Computed values

C15H12AuNO2 (#2); r2SCAN+rVV10; effective mass of holes at 3° to the b-axis 6.1 m0
PdNaIO6 (#149); DFT-r2SCAN; basal-plane hole effective mass 8.1 m0; c-axis hole effective mass 5.8 m0
three-layer Aurivillius Ti3Bi2La2O12; DFT-r2SCAN; basal-plane hole effective mass 1.4 m0
ZrCs2I4Cl2 (#12); r2SCAN+rVV10; m_h* along b 0.61 m0; hole effective mass m_h* at 7° from [100] 8.9 m0; m_h* (7° from c*) 14 m0
Rb3AsO3S (#11); DFT-r2SCAN; m_h* along b 6.9 m0; hole effective mass m_h* at 19° from [100] 20 m0; m_h* (19° from c*) 44 m0
Pb(OH)I (Pnma); DFT-r2SCAN; m_h* along b 0.60 m0; hole eff. mass (a direction) 2.5 m0; c-axis hole effective mass 5.4 m0
Rb3Bi2UTe6 (C2/m); r2SCAN+rVV10; m_h* along b 21 m0; hole eff. mass (a direction) 33 m0
Na3Cu(CO3)(PO4) (P21/m); DFT-r2SCAN; hole eff. mass (a direction) 2.6 m0; m_h* along b 9.6 m0
RaLuSi4N7 (P63mc); DFT-r2SCAN; basal-plane hole effective mass 9.5 m0; c-axis hole effective mass 0.90 m0
C12H8Br2CuN2O5 (P-1); r2SCAN+rVV10; hole eff. mass (a direction) 46 m0
V2InRb3O8 (#164); DFT-r2SCAN; basal-plane hole effective mass 3.5 m0; c-axis hole effective mass 3.6 m0
Zr2MgF10 (#15); DFT-r2SCAN; effective mass of holes at 9° to the c-axis 18 m0; m_h* along b 29 m0